ordered NiGe0.5Si0.5 (space group P2_1/m, #11) by r²SCAN -> density 7.18 g/cm³, energy above competing phases 33 meV/atom, cohesive energy 4.83 eV/atom, states at Fermi level 0.27 per eV per atom